compound & space group & case & theory & result \\
\hline
CuLa & P63/mmc & - & DFT-PBEsol & formation energy per atom -0.09 eV/atom \\
Ta2LuYO8 & I-4 & - & MACE-MPA-0 (machine-learned potential) & formation energy per atom -3.43 eV/atom \\
LuB12 & Fm-3m & - & PBEsol+SOC & V/N 7.8 A^3/atom \\
HgCo5 & Cmmm & - & DFT-PBEsol & total magnetic moment per atom 1.29 μ_B/atom \\
VAg3Sc3Te8 & R-3m & at a pressure of 1.5 GPa & PBEsol+DMFT & calculated VBM–CBM gap 0.00 eV \\
IrCrTe & Cmcm & at a pressure of 6 GPa & r²SCAN+D3(BJ) & reflectance R at λ = 589 nm 56.36 %; n at 589 nm 5.047; extinction coefficient at 589 nm 3.114; n at 193 nm 1.496; extinction coefficient at 193 nm 1.990 \\
MnFe2Cd & P4/mmm & - & DFT-PBEsol & lowest q = 0 optical phonon frequency ν_opt (minus sign if imaginary) 126.9 cm⁻¹ \\
Mo4VCo5 & P4/mmm & - & DFT-PBEsol & formation energy per atom -0.03 eV/atom \\